DFT results

formula, space group, case, theory, remark, substitution energy [eV]
MoTi3C3N, R3m, "substitutional B impurity at the C site (site 1 of 3), on 1 of 12 sublattice sites", PBEsol, -, 0.13
K2NaInBr4, P2/m, "Pb substituting for In, 1 in 4", HSE06, -, 1.20
Si, Ia-3, "Cd substituting for Si, 1 in 64", r2SCAN, -, 1.37
rhombohedral Sb2Te3, R-3m, "substitutional Li impurity at the Sb site, on 1 of 14 sublattice sites", r²SCAN+D3(BJ), -, -1.04
Sb3Se4, R-3m, "S substituting for Se (3-fold site), 1 in 16", BEEF-vdW, -, 0.03
ZrSn2S2Se4, P3m1, "Bi substituting for Sn (next to 3 S and 3 Se), 1 in 8", rev-vdW-DF2, -, 0.98
CsSbF4, C2, "substitutional Br impurity at the F site (1-fold site), on 1 of 16 sublattice sites", SevenNet-0 (machine-learned potential), -, 2.24
InSb-I, -, "substitutional Pd impurity at the In site, on 1 of 16 sublattice sites", SOGGA, doubtful, 0.50
Sn3Si4C3, P1, "B substituting for C (site 3 of 3), 1 in 9", LDA, doubtful: it includes the strain energy of another functional's geometry, -0.76
SnBe2SiP4, I-4, "substitutional Ga impurity at the Si site, on 1 of 5 sublattice sites", HSE06, -, 0.87
Sc4ZrAg3, P4/mmm, "Au substituting for Ag (14-fold site), 1 in 12", MACE-MPA-0 (machine-learned potential), -, -1.11
BeSe, P4/nmm, "substitutional I impurity at the Se site, on 1 of 16 sublattice sites", r²SCAN-L, doubtful: it includes the strain energy of another functional's geometry, 3.19